Computed values

At the RPBE//rev-vdW-DF2 level, the elementary step Al(CH₂CHCH₂)I* → Al(CH₂CHCH₂)* + I* at the Al/Ni-terminated (110) surface of NiAl (remark: only an estimate, as no saddle converged) shows an intrinsic activation energy of the surface step, from the adsorbed reactant of 0.07 eV. According to r²SCAN+rVV10//rev-vdW-DF2, the reaction Ni(cyclo[CCHCHCHCH])(Cp)* → Ni(Cp)* + cyclo[CCHCHCHCH]* on Ni/Si-terminated NiSi(111) (remark: the same calculation in rev-vdW-DF2 missed its lab check; the saddle has no imaginary mode on a rigid slab) has an intrinsic activation energy of the surface step, from the adsorbed reactant of 0.07 eV. At the rev-vdW-DF2 level, the elementary step Ti(NH₃)Br₃* → Ti(NH₃)Br₂* + Br* at the N/Ti-terminated (100) surface of TiN (remark: this method missed its lab check) shows an intrinsic activation energy of the surface step, from the adsorbed reactant of 0.81 eV. At the r²SCAN+rVV10//rev-vdW-DF2 level, *Ta(CH₃O)₅ → *Ta(CH₃O)₄ + *CH₃O on the Si-terminated (101̄2) facet of TaSi₂ (remark: the same calculation in rev-vdW-DF2 missed its lab check; the top lies below the separated reactants or products) shows an intrinsic activation energy of the surface step, from the adsorbed reactant of -0.01 eV and a transition-state energy referenced to the vapor-phase reactant of -2.06 eV. According to optB88-vdW//rev-vdW-DF2, the reaction Mo((CH3)3CN)2(NH2)* → Mo((CH3)3CNH)((CH3)3CN)(NH)* on Mo/N-terminated β-Mo2N(001) (remark: the same calculation in rev-vdW-DF2 missed its lab check; the program warned about an electronic state) has an intrinsic activation energy of the surface step, from the adsorbed reactant of 1.39 eV. According to r²SCAN+rVV10//rev-vdW-DF2, dissociation of adsorbed NbI₂ into NbI* and I* on Si-terminated NbSi₂(101̄2) (remark: the same calculation in rev-vdW-DF2 missed its lab check; the surface itself rearranges) has an intrinsic activation energy of the surface step, from the adsorbed reactant of 0.34 eV. According to RPBE//rev-vdW-DF2, the surface reaction SiHBr_ads → SiH_ads + Br_ads on single-crystal W(110) has an intrinsic activation energy of the surface step, from the adsorbed reactant of 0.56 eV. According to optB88-vdW//rev-vdW-DF2, *CCCCC → *CCC + *C2 on the Si-terminated (111) facet of NiSi₂ (remark: the same calculation in rev-vdW-DF2 missed its lab check; the surface itself rearranges) has an intrinsic activation energy of the surface step, from the adsorbed reactant of 1.02 eV. According to optB88-vdW//rev-vdW-DF2, the reaction SiH2Cl2* → SiH2Cl* + Cl* on Si-terminated C54-TiSi2(111) precovered with 10.3 Cl per nm² (1.36 nm² cell) (remark: the same calculation in rev-vdW-DF2 missed its lab check on clean surfaces' barriers; the surface itself rearranges; the layer rearranges into a lower form than its reference; an adsorbed state may be short-lived; the layer has a lower arrangement that the search missed; counts from the reactant's rearranged layer; may include a further rebuilding of the surface; only an estimate, as no saddle converged) has an intrinsic activation energy of the surface step, from the adsorbed reactant of 3.37 eV and a reverse activation energy relative to the separately adsorbed products of 3.14 eV. At the optB88-vdW//rev-vdW-DF2 level, scission of surface-bound HCOOH into surface-bound HCO and OH on Ru(101̄1) (remark: the same calculation in rev-vdW-DF2 missed its lab check) shows an intrinsic activation energy of the surface step, from the adsorbed reactant of 0.21 eV and a transition-state energy referenced to the vapor-phase reactant of -0.86 eV. According to r²SCAN+rVV10//rev-vdW-DF2, the decomposition of adsorbed Al(Me-amd)Cl to adsorbed Al(Me-amd) and adsorbed Cl on IrAl(110) terminated by both Al and Ir (Me-amd: N,N'-dimethylacetamidinate) (remark: the same calculation in rev-vdW-DF2 missed its lab check) has an intrinsic activation energy of the surface step, from the adsorbed reactant of 0.67 eV. According to r²SCAN+rVV10//rev-vdW-DF2, the reaction SiC* → C* + Si* on Ni-terminated δ-Ni2Si(100) (axes b < a < c) (remark: the same calculation in rev-vdW-DF2 missed its lab check; the surface itself rearranges) has an intrinsic activation energy of the surface step, from the adsorbed reactant of 0.30 eV.